formula & system & functional & remark & result \\
\hline
Si$_{0.5}$Ge$_{0.5}$ (100) (2x1, H termination, 1 H/dimer atom) & reaction Si-H* + SiH2Cl2 → Si-SiH2Cl* + HCl (ligand exchange on a hydrogen-ended surface), slab model with a 1.22 nm² lateral cell & RPBE//r2SCAN+rVV10 & not checked against measurements; one random arrangement of the alloy & activation energy from the adsorbed state 2.02 eV; E$_{TS}$ relative to separated reactants 2.29 eV; reverse barrier from the adsorbed products 1.17 eV; E$_a$,overall incl. desorption (largest energy increase from any state to a later one) 2.29 eV \\
amorphous SiO$_2$ film surface with an areal OH density of 4.1/nm² & reaction O-H* + MoO2Br2 → O-MoOBr2(OH)*, 1.45 nm² of surface per supercell & ωB97M-V//r2SCAN+rVV10 & r2SCAN+rVV10 missed its lab check on barriers; one patch of a glass that a learned potential made; the slab has a lower form & activation barrier from the adsorbed state 0.82 eV; E$_{TS}$ relative to the separated reactants -0.04 eV \\
Si(100)-(2×1), with one H on each dimer atom & reaction SiH4 → SiH3* + H* (opening one of the surface's Si-Si bonds), 1.18 nm² cell & rev-vdW-DF2//r2SCAN+rVV10 & r2SCAN+rVV10 missed its lab check on barriers & activation barrier from the adsorbed state 2.25 eV; E$_{TS}$ relative to the separated reactants 2.05 eV \\
otherwise H-covered 4H-SiC(000-1) & reaction SiH2(g) + CH3* → CH2(SiH3)* (insertion in a surface bond) at a surface C atom, a neighbouring C bears H, 0.98 nm² cell & HSE06-D3(BJ)//r2SCAN+rVV10 & not checked against measurements & activation energy from the adsorbed state 0.88 eV; reverse reaction barrier 2.76 eV \\
fluorosilicate glass (SiOF) with 7% F (modelled as Si36F8O68) & reaction Si-F + H2 → Si-H + HF of one molecule with one Si-F bond, at the bond with the lowest transition state found & rev-vdW-DF2 on r2SCAN+rVV10 geometries & barely checked against measurements; the glass is a bond-switching model; probably about 0.2 eV too low, to judge by coupled cluster on molecules & activation energy E$_a$ from the lowest-energy pre-reaction state at the bond 2.48 eV \\
hydroxylated monoclinic HfO$_2$($\bar{1}$11) with 2.3 terminal and 2.3 bridging OH/nm² & reaction O-H* + SiMe3(NC4H8) → O-SiMe3* + pyrrolidine (first ligand exchange), slab model with a 1.31 nm² lateral cell & ωB97M-V//r2SCAN+rVV10 & r2SCAN+rVV10 missed its lab check on barriers; a lower path may exist; the barrier may be largely the molecule's release from another site & activation energy from the adsorbed state 1.26 eV; E$_{TS}$ relative to separated reactants -0.24 eV; reverse barrier from the adsorbed products 1.46 eV; E$_a$,overall incl. desorption (largest energy increase from any state to a later one) 1.26 eV \\
Ge(100)-(2×1), with one H on each dimer atom & reaction GeCl4 → GeCl3* + Cl*, 1.28 nm² cell & r2SCAN+rVV10 & this method missed its lab check on barriers; from a constrained structure, not a true saddle & activation barrier from the adsorbed state 1.14 eV; E$_{TS}$ relative to the separated reactants 0.77 eV \\
β-Si$_3$N$_4$(0001) surface with OH and NH densities of 6.0 and 6.0 nm⁻², respectively & reaction Ru(PhEt)(Et-chd) → Ru(PhEt)* + Et-chd (Ru(PhEt)(Et-chd) = (1-ethyl-1,4-cyclohexadiene)(ethylbenzene)ruthenium), 1.50 nm² of surface per supercell & optB88-vdW//r2SCAN+rVV10 & r2SCAN+rVV10 missed its lab check on barriers; a lower path may exist; from a constrained structure, not a true saddle; the slab has a lower form & activation barrier from the adsorbed state 2.75 eV; E$_{TS}$ relative to the separated reactants 1.69 eV \\
ZnF$_2$(110) & ligand transfer F* + SiHCl(CH3)2 → Cl* + SiHF(CH3)2, which hands Cl to a top Zn atom (originally bonded to 5 F), periodic surface cell, 1.65 nm² in area & HSE06-D3(BJ)//r2SCAN+rVV10 & r2SCAN+rVV10 missed its lab check on barriers & activation energy from the adsorbed state 0.87 eV; transition state energy with respect to the separated reactants -0.19 eV; reverse barrier from the adsorbed products 0.83 eV \\
clean (110) facet of Mo & reaction Hf(NEtMe)4 → C12H31HfN4* + H* (by C-H scission; Hf(NEtMe)4 = tetrakis(ethylmethylamido)hafnium), 1.12 nm² of surface per supercell & optB88-vdW//r2SCAN+rVV10 & r2SCAN+rVV10 missed its lab check on barriers; crowded by its periodic images & activation barrier from the adsorbed state 0.51 eV; E$_{TS}$ relative to the separated reactants -2.72 eV \\
Co native oxide surface model: wurtzite CoO(0001), 5.7 OH/nm², all bridging & reaction Hf(NEtMe)4 → Hf(NEtMe)3* + NEtMe* (with further changes of bonds; Hf(NEtMe)4 = tetrakis(ethylmethylamido)hafnium), 1.40 nm² of surface per supercell & rev-vdW-DF2//r2SCAN+rVV10 & r2SCAN+rVV10 missed its lab check on barriers; a higher saddle may lie on the way; includes a rearrangement of the surface; this method nearly closes the oxide's gap & activation barrier from the adsorbed state 0.56 eV \\
Br-covered Co(0001) (1.2 Br atoms per nm² on the terrace) & etch step *CoBr + *Br → CoBr2(g) (the Co is an adatom, and takes Br from the terrace), periodic surface cell, 0.84 nm² in area & RPBE//r2SCAN+rVV10 & not checked against measurements; a higher saddle may lie on the way; the saddle may be that of another motion & activation energy barrier 0.15 eV; reverse barrier from the adsorbed products 0.01 eV \\
clean (111) facet of Cu & reaction C2H3O2* + H2O → AcOH + OH* at a full inhibitor layer of acetic acid (bound by AcOH → C2H3O2* + ½ H2; 6.7 per nm²), 1.48 nm² of surface per supercell & r2SCAN+rVV10 & this method missed its lab check on layers' densities and losses; includes a rearrangement of the surface; other bonds change too & activation barrier from the adsorbed state 0.44 eV \\
clean TiN(100) & reaction H2 → H* + H* (dissociative adsorption), slab model with a 1.16 nm² lateral cell & r2SCAN+rVV10 & this method missed its lab check on barriers & activation energy from the adsorbed state 0.86 eV; E$_{TS}$ relative to separated reactants 0.69 eV; reverse reaction barrier 0.09 eV; overall activation energy, largest rise from any state to a later one 0.86 eV \\
clean (0001) facet of Ru & reaction SiMe2(C2H4CF3)(NMe2) → C7H15F3NSi* + H* (by C-H scission; SiMe2(C2H4CF3)(NMe2) = (dimethylamino)dimethyl(3,3,3-trifluoropropyl)silane), 1.01 nm² of surface per supercell & rev-vdW-DF2//r2SCAN+rVV10 & r2SCAN+rVV10 missed its lab check on barriers; crowded by its periodic images & activation barrier from the adsorbed state 0.34 eV; E$_{TS}$ relative to the separated reactants -0.89 eV \\
2×1 reconstruction of the clean Ge(001) surface & reaction Sb (adatom) + Ge (top layer) → Sb (top layer) + Ge (adatom) (an adatom's exchange into the top layer), slab model with a 2.56 nm² lateral cell & r2SCAN+rVV10 & not checked against measurements & barrier height 0.84 eV; reverse reaction barrier 1.11 eV \\
amorphous Al$_2$O$_3$ film surface with an areal OH density of 7.2/nm² & reaction O-H* + Ru(EtCp)2 → O-Ru(EtCp)* + EtCpH (Ru(EtCp)2 = bis(ethylcyclopentadienyl)ruthenium) at a full inhibitor layer of acetylacetone (enol) (bound by Hacac + OH* → C5H7O2* + H2O; 3.6 per nm²), 1.11 nm² of surface per supercell & ωB97M-V//r2SCAN+rVV10 & not checked against measurements; crowded by its periodic images; from a constrained structure, not a true saddle; one patch of a glass that a learned potential made; the slab has a lower form & activation barrier from the adsorbed state 4.81 eV \\
F-covered W(110) (0.9 F atoms per nm² on the terrace) & etch step *WOF3 + *F → WOF4(g) (the W is an adatom, and takes F from the terrace), periodic surface cell, 1.13 nm² in area & RPBE//r2SCAN+rVV10 & not checked against measurements; a higher saddle may lie on the way & activation energy barrier 0.83 eV; reverse barrier from the adsorbed products 0.21 eV; E$_a$,overall (largest rise from any state to a later one, incl. desorption) 1.97 eV \\
P-doped silica glass (PSG, atomic P/Si = 1/8, Si$_{32}$P$_4$O$_{74}$ supercell) & reaction Si-O + HF → Si-F + H-O of one molecule with one Si-O bond, for the bond with the lowest-energy transition state found & r2SCAN on r2SCAN+rVV10 geometries & barely checked against measurements; the glass is a bond-switching model; probably about 0.2 eV too low, to judge by coupled cluster on molecules; the molecule may have easier ways to react & activation energy E$_a$ from the lowest-energy pre-reaction state at the bond 0.89 eV \\
clean (2×1)-reconstructed Si$_{0.25}$Ge$_{0.75}$(001) & reaction AsH3(g) → AsH2* + H* (dissociative adsorption) at the two atoms of one dimer (bare Si and bare Si), slab model with a 2.51 nm² lateral cell & HSE06-D3(BJ)//r2SCAN+rVV10 & r2SCAN+rVV10 missed its lab check on barriers; one random arrangement of the alloy & activation energy from the adsorbed state 0.70 eV; E$_{TS}$ relative to separated reactants -0.48 eV; reverse reaction barrier 2.04 eV \\
a-MoO$_3$ surface (4.1 OH nm⁻²) representing the native oxide of molybdenum & reaction O-H* + MoOF4 → O-MoF4(OH)*, 1.46 nm² of surface per supercell & r2SCAN+rVV10 & this method missed its lab check on barriers; from a constrained structure, not a true saddle; one patch of a glass that a learned potential made & activation barrier from the adsorbed state 0.94 eV; E$_{TS}$ relative to the separated reactants -0.13 eV \\
H-covered AlN(0001) & reaction NH3(g) + H* → NH2* + H2(g) (exchange with a surface group; the molecule's H atom bonds to the surface group's H atom, and the rest of the molecule stays on the surface) at a surface Al atom, H on three top atoms in four, 1.00 nm² cell & RPBE//r2SCAN+rVV10 & not checked against measurements & activation energy from the adsorbed state 1.39 eV; E$_{TS}$ relative to separated reactants -0.59 eV; reverse barrier from the adsorbed products 0.63 eV \\
H-covered (000$\bar{1}$) surface of GaN & reaction Al(CH3)3(g) + H* → Al(CH3)2* + CH4(g) (exchange with a surface group; the molecule's C atom bonds to the surface group's H atom, and the rest of the molecule stays on the surface) at a surface N atom, 3/4 ML H, 1.05 nm² supercell & RPBE//r2SCAN+rVV10 & not checked against measurements & activation energy from the adsorbed state 1.28 eV; E$_{TS}$ relative to separated reactants 0.31 eV; reverse barrier from the adsorbed products 1.21 eV \\
In$_{0.5}$Ga$_{0.5}$P(001)-2×2:H & reaction SiH4(g) + H* → SiH3* + H2(g) (exchange with a surface group; the molecule's H atom bonds to the surface group's H atom, and the rest of the molecule stays on the surface) at a surface P atom, one H atom per surface dimer, 1.28 nm² supercell & r2SCAN+rVV10 & not checked against measurements; one random arrangement of the alloy & activation energy from the adsorbed state 1.64 eV; E$_{TS}$ relative to separated reactants 1.37 eV; reverse barrier from the adsorbed products 1.27 eV; E$_a$,overall incl. desorption (largest energy increase from any state to a later one) 1.64 eV \\
fluorinated wurtzite ZnO (10$\bar{1}$0) surface with an F coverage of 11.9 nm⁻² & ligand transfer F* + AlCl3 → Cl* + AlFCl2, which hands Cl to a top Zn atom (originally bonded to 4 F and 1 O), periodic surface cell, 1.34 nm² in area & ωB97M-V//r2SCAN+rVV10 & r2SCAN+rVV10 missed its lab check on barriers; a higher saddle may lie on the way; a lower path may exist; other bonds change too; the surface is metastable, as it has a lower form & E$_{act}$ relative to an intermediate state 0.59 eV; transition state energy with respect to the separated reactants -1.94 eV; reverse barrier from an intermediate 1.60 eV; E$_a$,overall (largest rise from any state to a later one, incl. desorption) 2.79 eV \\